First-principles data

formula	system	theory	remark	reactive adsorption energy from the gas (negative if exothermic) [eV]
SiMe3(NHSiMe3) adsorbed on bare Si(100), with buckled dimers (p(2×2))	coverage 0.85 per nm², reacted: split into SiC3H9 (on Si) and SiC3H10N (on Si), 1 Si-N bond opened	rev-vdW-DF2//r²SCAN+rVV10	the same calculation in r2SCAN+rVV10 missed its lab check; other products may be lower	-2.40
MeCHO adsorbed on α-cristobalite SiO2(101) with 2.4 OSiMe3 and 2.4 OH per nm²	coverage 0.61 per nm², reacted: C3H7O (with CH3 from the surface, on Si)	r²SCAN+rVV10	not checked against measurements; one of several forms of this termination; other products may be lower	-1.96
HBr adsorption complex on hydroxylated m-HfO2(-111) (2.3 terminal OH/nm², 2.3 bridging OH/nm², 2.3 H2O/nm²)	coverage 0.76 per nm², reacted: split into Br (on Hf) and H (on O), 1 Br-H bond opened	HSE06-D3//r²SCAN+rVV10	not checked against measurements; other products may be lower	-1.78